Computed values

Formula; Space group; System; Method; Remark; Result
monolayer of SnS-type Sn₂STe whose upper sublayer holds Sn and S and whose lower sublayer holds Sn and Te; -; in a form with the polar displacement along the diagonal, on its own relaxed lattice; PBEsol; not checked against measurements; energy relative to the polar form 20.47 meV per 4-atom cell
a-InGaZnO (In:Ga:Zn = 2:1:3); -; "O atom (bonded to 2 In and 1 Ga; to 2 In, 1 Ga and 1 Zn without the defect; 3.06 Å from the defect) at interstitial H (charge -1; as a hydroxyl; nearest metals Zn at 2.5 Å, Ga at 2.7 Å, Zn at 2.7 Å, In at 2.9 Å and In at 2.9 Å)"; r2SCAN; "such values missed their lab check; a learned potential made the glass; it may ionize in a larger cell; metals trap two of the electrons, and in HSE06 such forms are almost never as stable as charge +1; includes a lasting rearrangement of the glass"; "quadrupole coupling C_Q of ¹⁷O 4.21 MHz; field-gradient asymmetry η 0.28"
single Zr atom on S-deficient freestanding monolayer 1T-ZrS₂, with a closest pair of S atoms removed from the top and bottom surfaces; -; -; RPBE on r2SCAN+rVV10 geometries; "not checked against measurements; the empty opening is metastable; assumes that the spin changes freely"; "barrier to pass through the sheet from where it lands 1.87 eV; barrier to pass through the sheet from its deepest site 2.50 eV"
single P atom adsorbed on the pristine β-Mo₂N(001) surface; -; -; rev-vdW-DF2; the same calculation in r2SCAN+rVV10 missed its lab check on barriers; hopping diffusion barrier in the easiest direction 2.116 eV
Al on Ga's site near the interface of amorphous Al2O3 on β-Ga2O3(-201); -; 0.5 Å into the β-Ga2O3 from interface 1; TASK; "one site in one model; shallow levels aren't counted"; stable charge across the gap of β-Ga2O3 0.00 e
the reaction Ru(tmm)(CO)3* → Ru(CO)3* + tmm* on Al-terminated RuAl(100) precovered with 14.9 Al per nm²; -; 1.61 nm² cell, tmm: trimethylenemethane; harmonic transition-state theory on r2SCAN+rVV10//rev-vdW-DF2; "the same calculation in rev-vdW-DF2 missed its lab check on clean surfaces' barriers; the surface itself rearranges; an adsorbed state may be short-lived; the barrier may be far too high, as the path may not begin at the reactant's lowest pose; the layer is metastable; the path may rise further; only an estimate, as no saddle converged; may be too fast, as any rise to the separated fragments isn't counted"; "log10 of the forward rate constant in s⁻¹ (200 °C) 1.0; log10 of the forward rate constant in s⁻¹ (300 °C) 3.2; log10 of the forward rate constant in s⁻¹ (400 °C) 4.7"
t-phase ZrO₂ (P42/nmc) anion-doped with S on 1.56% of the anion sublattice; -; stress-free, Zr32O63S cell; r2SCAN+rVV10; not checked against measurements; "shortest edge of the pseudocubic cell 5.109 Å; middle edge of the pseudocubic cell 5.114 Å; longest edge of the pseudocubic cell 5.245 Å"
reaction Ni(dmap)2* → Ni(dmap)* + dmap* on Ni/Si-terminated NiSi(111) precovered with 3.9 CH3 per nm²; -; 1.54 nm² cell, dmap: 1-dimethylamino-2-propoxide; optB88-vdW//rev-vdW-DF2; "the same calculation in rev-vdW-DF2 missed its lab check on clean surfaces' barriers; a bond is so stretched that an adsorbate may be little more than its pieces; the barrier may be far too high, as the path may not begin at the reactant's lowest pose; the saddle has no imaginary mode on a rigid slab; the layer rearranges into a higher form than its reference, and a lower one may exist; DFT didn't follow the whole path"; activation barrier from the adsorbed reactant 2.02 eV
monoclinic HfO₂; P2₁/c, #14; hafnium-site palladium, charge +1, spin 1/2, about C1 symmetry, nucleus: Hf with 7 O at 2.04 to 2.32 Å, 2.32 Å from the atom with the most spin; HSE06; "hardly checked against measurements for such a metal; the isotropic part lacks core polarization"; "isotropic ¹⁷⁷Hf hyperfine coupling a -12.0 MHz; axial ¹⁷⁷Hf hyperfine coupling b (A∥ = a + 2b) -0.60 MHz"
reaction Rh(EtCp)(cod)* + O* → Rh(cyclo[CH2CH2CHCHCH2CHCHCH])(EtCp)* + OH* on Rh(100); -; cod: 1,5-cyclooctadiene; r2SCAN+rVV10//rev-vdW-DF2; "this method puts whole depositions too far uphill; an adsorbed state has a lower form, perhaps behind a barrier; a bond is so stretched that an adsorbate may be little more than its pieces"; reaction energy (each species adsorbed separately) -2.32 eV
bare (110) surface of GaP; -; "etch step *PH2 + *PH → *P + PH3(g) (PH3 forming from PH2 and a neighbouring PH; once the site has reacted with 3 HBr), 1.25 nm² cell"; r2SCAN+rVV10; "not checked against measurements; a better way to the gas may need less; the product's form varies between like surfaces"; desorption energy of the gaseous product 1.01 eV
bare CuO(111) surface; -; ligand transfer O* + Hacac → O-H* + acac*, which hands acac to a top Cu atom (originally bonded to 3 O), 1.39 nm² cell; r2SCAN+rVV10; r2SCAN+rVV10 distorts this crystal's cell; "zero-point correction to the adsorption energy before reaction 0.01 eV; zero-point correction to the reaction energy (from the separated reactants to the product) 0.00 eV"
wurtzite GaN; P6₃mc, #186; gallium-site calcium complexed with nitrogen-site fluorine, charge 0, spin 1/2, about C1 symmetry, nucleus: Ga with 3 N at 1.96 Å, with the most spin; r2SCAN on HSE06 geometries; this charge is never the stable one; "quadrupole coupling eQVzz/h of ⁶⁹Ga 22.8 MHz; net spin on the atom (in its Voronoi cell) 0.403 electrons"
Ta-substituted R3m InGaZnO₄ (Zn-site fraction 6.25%, dopant density 7.7×10²⁰ cm⁻³); -; crystal with Ga and Zn in separate layers, periodic array of neutral dopants, at the undoped r2SCAN lattice, site symmetry m, no spin-orbit coupling; LAK on r2SCAN geometries; not checked against measurements; "shift of the valence band edge on doping (aligned at the host's cores) -0.069 eV; spectral weight kept by the valence band edge 76 %; share of the valence band edge on Ta 0.1 %; shift of the conduction band edge on doping (aligned at the host's cores) -0.060 eV; spectral weight kept by the conduction band edge 99 %; share of the conduction band edge on Ta 0.5 %"
α-cristobalite SiO2(101) with 4.9 single silanols per nm²; -; "Si atom (in a molecule with no bond to the surface; bonded to N and 3 C) of intact adsorbed SiMe3(NH2), coverage 0.61 per nm²"; r2SCAN on r2SCAN+rVV10 geometries; -; "Bader charge of Si (ground state) 2.85 e; Bader charge of Si (with the core hole, counting its charge) 2.07 e; adsorbate's gain of Bader electrons with the core hole (which overstates the charge transfer) 0.07"
cubic TaC; Fm3̄m, #225; freestanding 0.45-nm-thick (100)-oriented thin film, 2 atomic layers, 300 K, current along [001]; PBEsol + non-self-consistent spin-orbit coupling on rescaled r2SCAN geometries; not checked against measurements; "ballistic conductance per width 5.84 G₀/nm; ballistic conductance per cross-sectional area 1.02 ×10¹⁵ S/m²; ratio to the bulk's ballistic conductance per area 1.07; ratio to the bulk's conductivity (at the same constant relaxation time) 0.771"